Crystal  Space group  Functional  Theoretical band gap [eV]  lab value
rutile HfO$_2$  P4$_2$/mnm, No. 136  B3LYP  5.83  HfO2 (phase not stated): band gap = 5.65 eV (indirect)
VSiC$_2$  P6$_3$mc, No. 186  revPBE  0.00  -